First-principles data

Crystal  Space group  Theory  Result
C10H6AgNO2  #15  r2SCAN with spin–orbit coupling  spin splitting ΔEVB 0.00 meV; spin-splitting parameter α of the valence band 0.00 eV Å; spin-orbit-induced spin splitting in the conduction band 0.00 meV; conduction-band spin-splitting coefficient α 0.00 eV Å
LiTaIrAl  F-43m  r2SCAN with spin–orbit coupling  spin splitting ΔEVB 220 meV; spin-orbit-induced spin splitting in the conduction band 0.00 meV; conduction-band spin-splitting coefficient α 0.19 eV Å
Sr2CaI6  C2/m  r2SCAN with spin–orbit coupling  spin splitting ΔEVB 0.00 meV; spin-splitting parameter α of the valence band 0.00 eV Å; spin-orbit-induced spin splitting in the conduction band 0.00 meV; conduction-band spin-splitting coefficient α 0.00 eV Å
C8H10Cd2N4O10S  #2  r2SCAN with spin–orbit coupling  spin splitting ΔEVB 0.00 meV; spin-splitting parameter α of the valence band 0.00 eV Å; spin-orbit-induced spin splitting in the conduction band 0.00 meV; conduction-band spin-splitting coefficient α 0.00 eV Å